compound & space group & case & measured & functional & calculated G0W0 band gap used for the scissor correction of the spectrum [eV] \\
\hline
Sr2GeP4 & I-42d & gap: G0W0, wavelength: 808, thickness: 500 & - & G₀W₀@r²SCAN & 1.46 \\
Y₂ScH₃Te₃ & P6̄2m, no. 189 & gap: G0W0, wavelength: 480, thickness: 500 & - & G₀W₀@r²SCAN & 2.16 \\
Ca₃P₃N₇ & P2/c, no. 13 & gap: G0W0, wavelength: 589, thickness: 500 & - & G₀W₀@r²SCAN & 5.46 \\
Ga₅Al(BO₃)₆ & P1̄, no. 2 & gap: G0W0, wavelength: 265, thickness: 500 & - & G₀W₀@r²SCAN & 7.60 \\
Ba₂AlH₇ & C2/c, no. 15 & gap: G0W0, wavelength: 589, thickness: 500 & - & G₀W₀@r²SCAN & 5.06 \\
RbNa₂BO₃ & Pmmn, no. 59 & gap: G0W0, wavelength: 589, thickness: 500 & - & G₀W₀@r²SCAN & 6.48 \\
TaI₂Cl₂ & Immm, no. 71 & gap: G0W0, wavelength: 450, thickness: 500 & - & G₀W₀@r²SCAN & 2.31 \\
Li₂In₂GeSe₆ & Cc, no. 9 & gap: G0W0, wavelength: 589, thickness: 500 & band gap = 2.3 eV & G₀W₀@r²SCAN & 2.71 \\